Simulation summary

Crystal, Symmetry, Theory, Net spin moment (with spin-orbit coupling) [μB per formula unit]
IrPbAg2Br8, P2/m, r2SCAN+rVV10, 0.00
Ac3NbO6Cl3, P21/m, r2SCAN, 0.99